| Formula | Symmetry | Theory | net magnetic moment μ [μ_B/atom] |
|---|---|---|---|
| Ag₂Th₃BaGe₄ | R3̄m, no. 166 | DFT-r2SCAN | 0.00 |
| Li2BeO2 | I-42d | DFT-r2SCAN | 0.00 |